Crystal, Symmetry, System, Method, Largest Mn–ligand distance in the first coordination shell [Å], Strain component in the direction normal to (100) [%]
MnFeNi2, Imm2, -0.5% biaxial strain in the (100) plane, DFT (PBEsol), 2.481, 0.469